Calculated properties

| compound | case | functional | remark | result |
|---|---|---|---|---|
| InSb (F-43m) with C on 1.56% of the Sb sites (2.3×10²⁰ cm⁻³) | periodic array of neutral dopants, at the undoped r2SCAN+rVV10 lattice, no spin-orbit coupling | r2SCAN | not checked against measurements | theoretical energy gap of the pure host crystal 0.112 eV |
| Ti monomer at an A step (square microfacet) on Cu(111) | - | RPBE | the adatom is metastable, as it's lower once it enters or rearranges the surface | E(step foot) − E(terrace) -0.719 eV |